Computed values

- a free-standing (-111) film of 6 cation layers cut from monoclinic (P21/c) ZrO2, with 2 H2O taken up on each face, doped with 2 Al for Zr and 1 O vacancy per 44 Å² cell, dopants in the middle layers: r²SCAN+rVV10 (remark: not checked against measurements) ECN_av(Al) 4.65, average Al–ligand distance in the first coordination shell 1.858 Å, mean Bader charge q$_{B}$ of aluminum 2.50 e, shortest Al–Al distance 3.27 Å, min. V_O–Al spacing 2.20 Å, average change in the vectors between bonded atoms far from any dopant 0.07 Å